[HSE06 ΔSCF on r²SCAN geometries] low-density non-crystalline InGaZnO₄ (mass density 4.75 g/cm³), O atom (neighbours Ga at 1.86 Å (which has 4 O), Zn at 1.99 Å (4 O), In at 2.13 Å (5 O); 1.7 Å from the defect) at an O vacancy (charge +2; the missing O was bonded to 1 In, 1 Ga and 1 Zn; nearest metals Zn at 2.0 Å, In at 2.3 Å, Ga at 2.9 Å, Zn at 3.2 Å and Ga at 3.3 Å) (remark: not checked against measurements; a learned potential made the glass; without the cell's charged background, about 0.2 eV higher per unit of positive charge): core-level O 1s binding-energy shift (relative to its element's mean in the defect-free film) = 0.50 eV